| Formula | Case | Theory | Remark | Maximum Co-C bond length within the adsorbate [Å] | r(C–C) within the adsorbate [Å] |
|---|---|---|---|---|---|
| CoCp2 adsorbed on Co/Si-terminated CoSi(100) precovered with 10.2 H per nm² | periodic surface cell of 1.56 square nanometres | rev-vdW-DF2 | includes a transfer of charge that depends on the cell, and is probably overstated | 2.06 | 1.43 |